Computed values

## fcc yttrium, no spin
DFT-r2SCAN results
ρ: 4.44 g cm⁻³
cohesive energy per atom: 4.05 eV/atom
DOS at the Fermi level: 1.676 per eV per atom
measured: Y (P63/mmc): cohesive energy 424.7 kJ/mol (heat of sublimation at 298 K); Y (hcp, P63/mmc): density 4.469 g/cm³ (300 K)